DFT results

With DFT-r2SCAN, we obtain for grain boundary diffusion of Sb along the Σ5 (210)[001] symmetric tilt grain boundary in fcc Ir (remark: this method missed its lab check) a segregation energy from the energetically most favorable site in bulk iridium (negative if exothermic) of -1.24 eV.